Computed values

MgPd$_2$Zn in No. 225 by PBEsol -> formation enthalpy -0.64 eV atom⁻¹